Computed values

With HSE, we obtain for a Ga–Y defect pair (Ga_Al–Y_Al) in alpha-Al2O3 [#167] (charge +1, spin 1/2, about C1 symmetry, nucleus: Al with 6 O at 1.84 to 1.98 Å, 1.87 Å from the atom with the most spin) an aluminum-27 nuclear quadrupole coupling eQV_zz/h of -2.32 MHz, an asymmetry of the EFG tensor of 0.25, an integrated spin magnetization in the atom's Voronoi volume of -0.008 electrons, a PAW-sphere s spin population of the atom of -0.002 electrons, an integrated p spin density inside the atomic PAW sphere of -0.005 electrons and a d-orbital spin population in the atom's PAW sphere of -0.001 electrons.
Calculations on S on N's site next to a vacancy of N in wurtzite AlN [P63mc] (charge -1, spin 1/2, about C1 symmetry, nucleus: Al with 3 N at 1.94 to 1.97 Å, with the most spin) with DD-PBE0 on HSE06 geometries yield an aluminum-27 nuclear quadrupole coupling eQV_zz/h of -5.30 MHz and an integrated spin magnetization in the atom's Voronoi volume of 0.191 electrons.